First-principles data

crystal  symmetry  system  theory  remark  result  lab value
MnCaBr<sub>5</sub>Cl  P1, triclinic  -  DFT-HSE06  -  largest spin moment on one atom 3.489 μB  -
Sn8SSe6Te  Cmmm  on the lattice of Pb8SSe6Te  DFT-HSE06  -  calculated band gap 0.00 eV  -
Al<sub>2</sub>PtCu  Pmmm, orthorhombic  -  optB88-vdW  -  volume 14.4 Å³ per atom  -
monoclinic ZrO<sub>2</sub>  -  -  DFT-PBEsol  -  shear modulus (Hill average) 90.64 GPa; Young's modulus (Hill average) 232.8 GPa; energy relative to the P42/nmc structure -26.24 meV/atom; Poisson's ratio (Hill average) 0.284; longitudinal speed of sound in a polycrystal 7.167 km/s  shear modulus 96 GPa (monoclinic, polycrystal, 298 K), Young's modulus 244 GPa (monoclinic, polycrystal, 298 K), Poisson's ratio 0.3 (monoclinic, ceramic); ZrO2 (phase not stated): longitudinal speed of sound 7020 m/s (ceramic, sample density 5.70 g/cm3)
SiGeN<sub>2</sub>O  P1, triclinic  under biaxial strain of +0.75% in the (001) plane  DFT-HSE06  -  calculated smallest direct gap 5.292 eV; energy relative to the unstrained cell 1.109 meV/atom; mean in-plane stress, positive in tension 1.940 GPa  -
In3BN4  P-43m  -  DFT-HSE06  -  calculated band gap 0.81 eV  -
HfVAl  P4/nmm  -  DFT-HSE06  -  density of states within about 0.2 eV of the Fermi level 0.645 states/eV per atom  -
Pb2CdS2Se  Cm  +3% biaxial strain in the (001) plane  DFT-r2SCAN  -  volume 27.7 Å³ per atom  -
Re<sub>3</sub>S<sub>3</sub>SeTe<sub>2</sub>  Cm, monoclinic  -  r2SCAN+D3(BJ)  -  density 8.700 g/cm³; mean distance to the nearest neighbour 2.449 Å; lattice constant a 5.569 Å; lattice constant b 10.34 Å; lattice constant c 6.786 Å; β of the conventional cell 105.0 °  -
AgKCl<sub>2</sub>  C2/m, monoclinic  -  DFT-PBEsol  -  highest zone-centre vibration of the computed cell 339.2 cm⁻¹  -
B<sub>3</sub>N<sub>2</sub>P  P3m1, trigonal  -  MACE-MPA-0 (machine-learned potential)  -  shear modulus (Hill average) 135.1 GPa; Young's modulus (Hill average) 345.4 GPa; elastic constant C11 372.8 GPa; elastic constant C12 132.1 GPa; elastic constant C13 203.3 GPa; elastic constant C33 626.3 GPa  -
ordered Cd<sub>0.5</sub>Hg<sub>0.5</sub>Se<sub>0.5</sub>Te<sub>0.5</sub>  P3m1, trigonal  -  Stillinger-Weber (force field)  without LO-TO splitting  top optical phonon 239 cm⁻¹  -
IO2F  Cc  +2% biaxial strain in the (010) plane  PET-OMat-S+D3(BJ) (machine-learned potential)  -  lowest optical phonon at the zone centre (negative if imaginary) 77.12 cm⁻¹  -
InAl<sub>2</sub>Ti<sub>6</sub>N<sub>3</sub>  C2/m, monoclinic  -  DFT-r2SCAN  -  mean distance from In to its 12 nearest neighbours 2.953 Å; mean distance from Al to its 12 nearest neighbours 2.947 Å  -
ordered SnSSe<sub>0.5</sub>Te<sub>0.5</sub>  P3m1, trigonal  -  r2SCAN+rVV10  -  energy of formation -0.38 eV per atom  -
NiAs-type CoS  P63/mmc  -  DFT (LDA)  -  lowest optical phonon at the zone centre (negative if imaginary) 93.97 cm⁻¹  -